1. α-cristobalite silica (100) surface (#92), 10.1 Å film: PBEsol IP 7.1 eV; vs measured: SiO2 (amorphous): ionisation energy 9.4 eV
2. SnPb2S3 (110) surface (#139), 6.0 Å film: PBE IP 4.4 eV